DFT results

At the r2SCAN+rVV10 level, the reaction Ru(dmbd)(CO)3 → Ru(dmbd)(CO)2* + CO (Ru(dmbd)(CO)3 = tricarbonyl(2,3-dimethylbutadiene)ruthenium) at a full inhibitor layer of bis(dimethylamino)dimethylsilane (bound by SiMe2(NMe2)2 + H* → SiC4H12N* + C2H7N; 2.1 per nm²) on amorphous SiO2 with 4.1 OH per 100 Å² of surface (1.45 nm² of surface per supercell) (remark: not checked against measurements; one patch of a glass that a learned potential made; the slab has a lower form) shows an E_TS relative to the separated reactants of 1.40 eV, an activation energy E_a referenced to the adsorbed state of 2.14 eV, a ΔE, separated reactants → adsorbed products of 1.17 eV and a ΔE_r for non-interacting reactants going to non-interacting products of 1.34 eV.

At the rev-vdW-DF2//r2SCAN+rVV10 level, the reaction Hf(NEtMe)4 → C12H31HfN4* + H* (by C-H scission; Hf(NEtMe)4 = tetrakis(ethylmethylamido)hafnium) at a full inhibitor layer of butanethiol (bound by BuSH → C4H9* + S* + ½ H2; 2.7 per nm²) on W (110), bare (1.48 nm² of surface per supercell) (remark: not checked against measurements; the inhibitors move aside, over an unknown barrier) shows an E_TS relative to the separated reactants of 0.19 eV and an increase in TS energy caused by the inhibitor, relative to the uninhibited surface, each at its best site of 3.02 eV.

At the optB88-vdW//r2SCAN+rVV10 level, the reaction [C5H7O2]* + Ru(tmm)(CO)3 → [C5H7O2]Ru(tmm)(CO)2* + CO (Ru(tmm)(CO)3 = tricarbonyl(trimethylenemethane)ruthenium) at a full inhibitor layer of acetylacetone (enol) (bound by Hacac → C5H7O2* + ½ H2; 2.5 per nm²), less one molecule per cell, on Ru (0001), bare (1.57 nm² of surface per supercell) (remark: not checked against measurements; the top may be a constrained point on the way into the layer) shows an E_TS relative to the separated reactants of 0.20 eV.